## diamond cubic Si (Fd-3m), Sb on Si's site next to interstitial C, charge 0, spin 1/2, about Cs symmetry, nucleus: Si with 4 Si at 2.33 to 2.36 Å, 3.71 Å from the atom with the most spin, mean of 2 alike
DD-PBE0 on HSE06 geometries results
net spin on the atom (in its Voronoi cell): 0.028 electrons